Calculated properties

* bare (0001) facet of β-phase Si₃N₄, band of the C-C stretch of CH3 bonded to C (mixed with the N-C stretch of CH3 bonded to N; the 2nd highest in wavenumber of 3 such; 2 modes per cell) at the reacting site after the step Hf(NEtMe)4 → Hf(NEtMe)3* + NEtMe*, cell area 1.5 nm²: r2SCAN+rVV10 (remark: such values missed their lab check in r2SCAN+rVV10; the product may have lower forms) harmonic wavenumber of the band's lowest mode 998 cm-1, harmonic wavenumber of the band's highest mode 1005 cm-1, harmonic wavenumber (as seen by a field normal to the surface) 1005 cm-1, harmonic wavenumber (as seen by a field parallel to the surface) 999 cm-1
* sapphire (alumina), hafnium–zinc complex (Hf_Al–Zn_Al), charge -1, spin 1/2, about C1 symmetry, nucleus: Al with 6 O at 1.81 to 2.00 Å, 3.27 Å from the atom with the most spin: DFT-HSE06 (remark: the isotropic part lacks core polarization) principal ²⁷Al hyperfine value (smallest in size) 12.2 MHz, principal ²⁷Al hyperfine value (middle in size) 13.5 MHz, principal ²⁷Al hyperfine value (largest in size) 15.0 MHz
* Ni (nickel) (space group Fm3̄m, cubic), unsupported (111) film with a thickness of 0.4 nm, made, 2-layer slab: RPBE on rescaled PBEsol geometries largest atomic magnetic moment 0.73 μB, net sum of the atomic magnetic moments (per 2-atom cell) 1.46 μB
* Si substituted for one Ti atom 2.2 Å below the TiN(100) surface: BEEF-vdW on rescaled rev-vdW-DF2 geometries (remark: the same calculation in rev-vdW-DF2 missed its lab check on pure metals; run without spin, though it may be magnetic; reference state: run without spin, though it may be magnetic) segregation energy (from the like site 4.2 Å deep, negative if this site is favored) 0.12 eV